1. TaNbNi2Al4 in Cm: PBEsol elastic Debye temperature 377.1 K
2. ordered MgSe0.5S2.5 in C2/c: PET-OMat-S (machine-learned potential) elastic Debye temperature 333.7 K